Formula, System, Functional, Remark, Lower limit of log10 of the uptake rate on Cl-terminated Si over that on SiO2 (250 °C), Lower limit of log10 of the uptake rate on Cl-terminated Si over that on SiO2 (400 °C), Lower limit of log10 of the uptake rate on Cl-terminated Si over that on SiO2 (550 °C), Upper limit of log10 of the uptake rate on Cl-terminated Si over that on SiO2 (250 °C), Upper limit of log10 of the uptake rate on Cl-terminated Si over that on SiO2 (400 °C), Upper limit of log10 of the uptake rate on Cl-terminated Si over that on SiO2 (550 °C)
"Si(100)-(2×1), with one Cl on each dimer atom versus amorphous SiO2 with 4.1 OH per nm²", "initial uptake of MoOCl4 with no inhibitor, precursor at 10 Pa", transition-state theory on rev-vdW-DF2//r2SCAN+rVV10 (no better than guessing on published processes), "this method missed its lab check on sticking probabilities; first steps on ideal surfaces, not a film's selectivity; one patch of a glass that a learned potential made; the limits are for a further step that takes 1 s or no time; the slab has a lower form; this approach missed its lab check on selectivity; uptake on Cl-terminated Si may be too low", -15.1, -14.3, -13.8, -8.9, -6.9, -5.6